TASK on r2SCAN+rVV10 geometries run on MFM capacitor at V = 0 (film: Pca21 Hf0.5Zr0.5O2 (001), both electrodes: Mo (110)), 8 cation planes thick, ordered alloy, bcc Mo strained to fit the film, abrupt single-domain model, polarization counted from cubic fluorite, with Al in place of all the outermost cations and 1/2 O removed for each outermost cation at its top interface (remark: not checked against measurements; such voltages were far off in lab checks, mostly with the wrong sign) finished: built-in voltage (top electron barrier minus bottom, at zero displacement field) = 0.39 V
TASK on r2SCAN+rVV10 geometries run on MFM capacitor of tetragonal (P4mm) BaTiO3 (001) with its TiC(001) top and bottom electrodes shorted, 16 cation planes thick, ending in TiO2 below and BaO above, rock-salt TiC strained to fit the film, abrupt single-domain model (remark: not checked against measurements; the electrode is strained by up to 8.2%; sensitive to the k-mesh; carriers spilled into the film in r2SCAN+rVV10, so barriers and fields reflect a pinned band edge, not the interface; such voltages were far off in lab checks, mostly with the wrong sign) finished: built-in voltage (top electron barrier minus bottom, at zero displacement field) = -0.24 V